r2SCAN+SOC gives AgZnIrF6 (P-31c) a r2SCAN band gap with spin-orbit coupling of 1.73 eV.
r2SCAN+rVV10 predicts that orthorhombic C4H4Mo2N2O6 (Pbca, orthorhombic) has an average net Bader charge per Mo atom of 2.83 e, an average net Bader charge per C atom of 0.58 e, an average net Bader charge per O atom of -0.97 e, an average net Bader charge per N atom of -1.33 e and an average net Bader charge per H atom of 0.12 e.